Simulation summary

1. a-SiO₂ with an OH site density of 4.1 sites/nm², reaction O-H* + HfCp2Cl2 → O-Hf(C5H5)Cl2* + CpH (HfCp2Cl2 = dichlorobis(cyclopentadienyl)hafnium) at a full inhibitor layer of (dimethylamino)trimethylsilane (bound by SiMe3(NMe2) + H* → SiC3H9* + C2H7N; 2.8 per nm²), 1.45 nm² periodic slab model: HSE06-D3(BJ)//r2SCAN+rVV10 (remark: not checked against measurements; one patch of a glass that a learned potential made; the slab has a lower form) overall energy change of reaction from isolated reactants to isolated products 0.80 eV
2. bare Pt(111), reaction MoCp2H2 → MoH(C5H5)2* + H* (MoCp2H2 = bis(cyclopentadienyl)dihydridomolybdenum), 1.07 nm² cell: optB88-vdW//r2SCAN+rVV10 (remark: not checked against measurements; its electronic state is in doubt) reaction energy to the adsorbed products, relative to the separated reactants -2.09 eV
3. HCHO_ads → HCO_ads + H_ads on silicon-terminated TiSi₂(111) with the C54 structure: RPBE//rev-vdW-DF2 (remark: not checked against measurements) reaction energy at infinite separation of the adsorbed species 0.35 eV
4. hydrogenated amorphous silicon-carbon alloy (a-SiC:H) with 42 at.% H (model composition Si₄₀C₄₄H₆₀), reaction Si-C + HF → Si-F + H-C of one molecule with one Si-C bond, a single bond of length 1.9 Å selected for low TS energy, target Si bound to 4 C, departing C bound to 4 Si at 84°, 104° and 136° from the bond: PBE0-D3(BJ) on r2SCAN+rVV10 geometries (remark: the same calculation in r2SCAN+rVV10 missed its lab check on reaction energies; the glass is a bond-switching model) energy change on reaction, starting from the free gas and the gas-free glass (negative when favoured) -1.01 eV
5. the reaction Ru(Me-amd)2(CO)2* → Ru(Me-amd)2(CO)* + CO* on Ru(10-15), Me-amd: N,N'-dimethylacetamidinate: RPBE//rev-vdW-DF2 (remark: this method puts whole depositions too far uphill) reaction energy at infinite separation of the adsorbed species -1.18 eV
6. bare (100) face of TiN, reaction [C2H3O2]* + WF6 → F* + [C2H3O2]WF5* at a full inhibitor layer of acetic acid (bound by AcOH → C2H3O2* + ½ H2; 5.6 per nm²), 1.78 nm² periodic slab model: optB88-vdW//r2SCAN+rVV10 (remark: not checked against measurements) reaction energy to the adsorbed products, relative to the separated reactants -0.64 eV
7. the reaction CH3C(CH2)NC(CH3)NC(CH2)CH2* → CH3C(CH)NC(CH3)NC(CH2)CH2* + H* on Cu(111): r2SCAN+rVV10//rev-vdW-DF2 (remark: not checked against measurements) reaction energy at infinite separation of the adsorbed species 0.26 eV
8. hydroxylated monoclinic ZrO₂ (1̄11) surface with a bridging OH density of 4.5 nm⁻², reaction [C6H6N]* + Ru(tmm)(CO)3 → [C6H6N]Ru(tmm)(CO)2* + CO (Ru(tmm)(CO)3 = tricarbonyl(trimethylenemethane)ruthenium) at a full inhibitor layer of aniline (bound by aniline + OH* → C6H6N* + H2O; 2.3 per nm²), less one molecule per cell,, 1.33 nm² periodic slab model: HSE06-D3(BJ)//r2SCAN+rVV10 (remark: not checked against measurements; the separated products may be too high) overall energy change of reaction from isolated reactants to isolated products 0.73 eV
9. Si0.5Ge0.5(100)-(2×1), with one H on each dimer atom, reaction Si-H* + GeH4 → Si-GeH3* + H2, 1.22 nm² cell: r2SCAN+rVV10 (remark: not checked against measurements; one random arrangement of the alloy; other bonds change too) reaction energy to the adsorbed products, relative to the separated reactants -0.33 eV, overall energy change of reaction from isolated reactants to isolated products -0.30 eV, byproduct desorption energy, E_des 0.02 eV
10. surface reaction SiHCl₃_ads → SiHCl₂_ads + Cl_ads on single-crystal Mo(110): RPBE//rev-vdW-DF2 (remark: not checked against measurements) reaction energy at infinite separation of the adsorbed species -2.82 eV
11. F-covered W(110) (0.9 F atoms per nm² on the terrace), etch step *WF + *F → WF2(g) (the W is an adatom, and takes F from the terrace), in-plane supercell area: 1.13 nm2: RPBE//r2SCAN+rVV10 (remark: not checked against measurements; its electronic state is in doubt) ΔEr for forming the separated products 5.13 eV, reaction energy of the product desorption step 5.22 eV
12. (0001)-oriented 4H-SiC in which every outermost silicon atom carries one hydrogen atom, etch step (*C)3SiH + F2(g) → (*C)2SiHF + *CF (F2 breaking the Si-C back bond), lateral cell size: 0.98 nm²: HSE06-D3(BJ)//r2SCAN+rVV10 (remark: not checked against measurements; a ligand bridges two atoms, which the equation doesn't show; on the hexagonally stacked one of this polytype's two terraces) reaction energy ΔEr (product relative to isolated reactants) -1.98 eV
13. Si(111), with one H on each top Si atom, etch step (*Si)GeH(OH)2 → *Si(OH) + GeH(OH)(g) (GeH(OH) leaving), 1.15 nm² cell: HSE06-D3(BJ)//r2SCAN+rVV10 (remark: r2SCAN+rVV10 missed its lab check on desorption) net energy change of the reaction ending in isolated products 1.31 eV
14. the reaction CH3O* → CH3* + O* on Al/Ni-terminated NiAl(110): optB88-vdW//rev-vdW-DF2 (remark: not checked against measurements) reaction energy at infinite separation of the adsorbed species -0.22 eV
15. H atom transfer from adsorbed CHNH to the Si-terminated NbSi₂(101̄2) surface, leaving CNH*: RPBE//rev-vdW-DF2 (remark: not checked against measurements) reaction energy at infinite separation of the adsorbed species -0.04 eV
16. breakup of surface-bound SiH₂N(CH₃)₂ into an adsorbed SiHN(CH₃)₂ fragment and one hydrogen adatom on the scandium/silicon-terminated (010) face of ScSi (c the shortest axis, b the longest): rev-vdW-DF2 (remark: not checked against measurements; the program warned about an electronic state) reaction energy at infinite separation of the adsorbed species -0.22 eV
17. amorphous organosilicate dielectric (SiCOH) averaging 0.33 methyl groups per silicon atom (simulated as Si₃₀C₁₀O₅₅H₃₀), reaction Si-CH3 + HF → Si-F + CH4 of one molecule with one Si-CH3 bond, mean value for 3 representative bonds: r2SCAN+rVV10 (remark: this method missed its lab check on reaction energies; the glass is a bond-switching model) ΔEr (free gas + empty glass → reacted glass + free gaseous byproduct, < 0 if favorable) -1.53 eV
18. the reaction C2H6* → C2H5* + H* on Si-terminated NiSi2(111): RPBE//rev-vdW-DF2 (remark: not checked against measurements) reaction energy at infinite separation of the adsorbed species -0.17 eV
19. surface reaction CH₃CCHC_ads → CH₂CCHC_ads + H_ads on single-crystal Co(0001): optB88-vdW//rev-vdW-DF2 (remark: not checked against measurements) reaction energy at infinite separation of the adsorbed species 0.03 eV
20. β-Si3N4(0001) with 6.0 OH and 6.0 NH per nm², reaction O-H* + RuCp2 → O-Ru(C5H5)* + CpH (RuCp2 = bis(cyclopentadienyl)ruthenium), 1.50 nm² cell: optB88-vdW//r2SCAN+rVV10 (remark: not checked against measurements; the slab has a lower form) reaction energy to the adsorbed products, relative to the separated reactants 0.26 eV, overall energy change of reaction from isolated reactants to isolated products 1.77 eV, byproduct desorption energy, E_des 1.51 eV
21. the reaction SiF* → F* + Si* on Ir(111): rev-vdW-DF2 (remark: not checked against measurements) reaction energy at infinite separation of the adsorbed species 1.97 eV
22. the reaction HCOOH* → COOH* + H* on Rh(111) precovered with 3.0 CH2CHCH2 per nm², 1.01 nm² cell: r2SCAN+rVV10//rev-vdW-DF2 (remark: not checked against measurements; the slab's lower magnetic state isn't used) reaction energy at infinite separation of the adsorbed species -0.97 eV
23. Mo(NH₂)Cl₂* dissociation to Mo(NH₂)Cl* and Cl* on the Mo/N termination of β-Mo₂N(001): RPBE//rev-vdW-DF2 (remark: this method puts whole depositions too far uphill; the program warned about an electronic state) reaction energy at infinite separation of the adsorbed species -0.20 eV
24. splitting of surface-bound CH₂NCH₂ into surface-bound CH₂NCH and one hydrogen adatom on the molybdenum/silicon-terminated (110) face of tetragonal MoSi₂: r2SCAN+rVV10//rev-vdW-DF2 (remark: not checked against measurements) reaction energy at infinite separation of the adsorbed species 0.22 eV